When V2PdAuS4 in P312 is calculated with DFT-PBEsol, the E_f is -0.8 eV per atom.